Computed values

NiTaF6 [Fm-3m]; PET-OMat-S (machine-learned potential) (remark: without LO-TO splitting); highest-frequency Γ mode without LO–TO splitting 683 cm-1
VPd [Pmma], uniaxial strain ∥ [100]: +1.5%; HSE12 (remark: without LO-TO splitting); highest-frequency Γ mode without LO–TO splitting 225 cm-1
Sn2Ge2SSe3 [R3m]; GGA-PBEsol (remark: doubtful: it relaxed to a cell whose proportions differ from the given one's by over 8%; without LO-TO splitting); highest-frequency Γ mode without LO–TO splitting 217 cm-1
CaN2Cl2 [C2/m]; r2SCAN+D3(BJ) (remark: without LO-TO splitting); highest-frequency Γ mode without LO–TO splitting 2411 cm-1